DD-r2SCAN run on wurtzite AlN (P63mc), Ca on Al's site next to Zr on Al's site, in its lowest form at each charge (remark: not checked against measurements) finished: P_min (q = 0), lowest principal value of the elastic dipole tensor P_ij (P > 0 for expansion) = 20.5 eV, intermediate principal elastic dipole component, charge 0 (sign convention: positive = expansive) = 32.8 eV, highest principal component of the elastic dipole tensor, P_max (charge state 0, positive for expansion of the host) = 33.0 eV
hybrid DFT (HSE06) run on alpha-Al2O3 (R-3c), Hf on Al's site next to Y on Al's site, in its lowest form at each charge (remark: not checked against measurements) finished: min eig(P_ij), elastic dipole tensor, q = +1, E_F − E_VBM = 0 (positive for expansion) = 32.2 eV, intermediate principal value of the elastic dipole tensor (positive = expansive) for charge state +1, Fermi level at the VBM = 39.8 eV, largest elastic dipole eigenvalue at charge +1, Fermi energy at the valence-band maximum (positive if the lattice expands) = 39.8 eV